Simulation summary

Compound	Space group	Case	Functional	Remark	Density of states within about 0.2 eV of the Fermi energy [states/eV per atom]
Au₅Cu (010) surface	Cmmm	12.2 Å film	HSE06 hybrid DFT	doubtful	0.214